{"compound": "Ag4SrPbO4", "space_group": "C2", "method": "r2SCAN", "remark": "doubtful: the cell and its end members may not have kept one structure", "energy of mixing ΔE_mix (reference states: Ag2PbO2 and Ag2SrO2, both in space group C2/c) [meV per atom]": 4.288}